Computed values

Q: What does SG4 give for V3Mo2Ru in Cmmm (remark: doubtful: it includes the strain energy of another functional's geometry)?
A: The formation energy is -0.2 eV/atom.